DFT results

We ran rVV10 on VMo2WTe8 [P1] (remark: doubtful: it relaxed to a cell whose proportions differ from the given one's by over 8%) and found that its density of electronic states g(E) within roughly 0.4 eV on either side of the Fermi level is 0.411 states/eV per atom, its spin polarization around the Fermi energy is -11.46 % and its max. atomic spin moment ms is 0.719 μ_B.
When a neutral Au antisite on the Pd site (AuPd) in AuPdZr2 [P4/mmm] (32-atom simulation cell) is calculated with PBEsol, the density of electronic states g(E) within roughly 0.4 eV on either side of the Fermi level is 0.967 states/eV per atom.
When AlZn3Pt4Sr2 [P-4m2] is calculated with revTPSS, the density of electronic states g(E) within roughly 0.4 eV on either side of the Fermi level is 0.332 states/eV per atom.
We ran PBEsol on Mg substituting for Mn in Ti3MnFe2 [P4/mmm] (1 in 4) and found that its density of electronic states g(E) within roughly 0.4 eV on either side of the Fermi level is 0.681 states/eV per atom, its total spin moment ms of the cell is 0.000 μ_B and its max. atomic spin moment ms is 0.000 μ_B.
We ran r2SCAN on Pd2TiSc [P4/mmm] and found that its density of electronic states g(E) within roughly 0.4 eV on either side of the Fermi level is 1.040 states/eV per atom.
When A15 V3As is calculated with MS2, the density of electronic states g(E) within roughly 0.4 eV on either side of the Fermi level is 0.690 states/eV per atom.
When Hf substituting for Ti (site 1 of 3) in Ti5Ta3C4 [R3m] (1 in 20) is calculated with r2SCAN-L, the density of electronic states g(E) within roughly 0.4 eV on either side of the Fermi level is 0.649 states/eV per atom.
We ran r2SCAN+rVV10 on a neutral Fe vacancy defect (VFe) (next to 8 Fe) in IrFe3 [Fm-3m] (32-atom simulation cell) and found that its density of electronic states g(E) within roughly 0.4 eV on either side of the Fermi level is 0.479 states/eV per atom, its spin polarization around the Fermi energy is -29.39 %, its total spin moment ms of the cell is 74.15 μ_B and its max. atomic spin moment ms is 3.166 μ_B.
We ran EV93 on a neutral Te antisite on the In site (TeIn) (site 1 of 2) in In2NiTe4 [I-4] (35-atom simulation cell) and found that its density of electronic states g(E) within roughly 0.4 eV on either side of the Fermi level is 0.737 states/eV per atom.
When Si substituting for Ge in Sr2Au4Al3Ge [P-4m2] (1 in 4) is calculated with PBEsol, the density of electronic states g(E) within roughly 0.4 eV on either side of the Fermi level is 0.413 states/eV per atom.
We ran PBEsol on Cd at the Mg position (CdMg) in Sn2LaMg [I-42m] (1 of 8 replaced) and found that its density of electronic states g(E) within roughly 0.4 eV on either side of the Fermi level is 0.335 states/eV per atom.
When Ga substituting for Zn (site 3 of 3) in MgCu4Zn3 [P4/mmm] (1 in 12) is calculated with PBEsol, the density of electronic states g(E) within roughly 0.4 eV on either side of the Fermi level is 0.253 states/eV per atom.